Compound; Space group; Theory; Result
AgScTe₂; P-4m2; r²SCAN+rVV10; "nearest neighbours (Ag–Te) 2.82 Å; nearest neighbours (Sc–Te) 2.82 Å"
Na₂NpF₈; I4/mmm; r2SCAN; "nearest neighbours (Np–F) 2.11 Å; nearest neighbours (Na–F) 2.39 Å"
Ac₂FeCrO₆; P4/mmm; r²SCAN+U; "nearest neighbours (Cr–O) 1.97 Å; nearest neighbours (Fe–O) 1.98 Å; nearest neighbours (Ac–O) 2.80 Å"
C₁₀H₆Cl₆HgN₂; P-4b2; r²SCAN+rVV10; "nearest neighbours (C–H) 1.08 Å; nearest neighbours (C–N) 1.33 Å; nearest neighbours (C–C) 1.39 Å; nearest neighbours (C–Cl) 1.73 Å; nearest neighbours (Hg–N) 2.38 Å; nearest neighbours (H–Cl) 2.59 Å"